Calculated properties

Nb₃Pd intermetallic in #223 by PET-OMAD-S (machine-learned potential) -> enthalpy of formation -0.18 eV per atom